Computed values

| Formula | Symmetry | Theory | Remark | Result |
|---|---|---|---|---|
| Rb2Cs2OBr2 | I4/mmm | revTPSS | - | calculated band gap 0.73 eV |
| aluminum monotelluride | F-43m | HSE06+D3(BJ) | doubtful: it includes the strain energy of another functional's geometry | enthalpy of formation 0.22 eV atom⁻¹ |
| GaBNAs | Amm2 | rev-vdW-DF2 | - | v_t (polycrystal) 2.737 km/s; elastic-constant Debye temperature T_D 357.6 K |
| MgYSn2 | I4/mmm | HSE06 hybrid DFT | - | calculated band gap 0.00 eV |